Calculations on ZrMoTiSe3Te3 (space group Cm) with DFT-LDA (remark: doubtful: it includes the strain energy of another functional's geometry) yield a ΔE_mix vs. Cm Mo2TiSe3Te3 and Cm Zr2TiSe3Te3 of 74.29 meV/atom.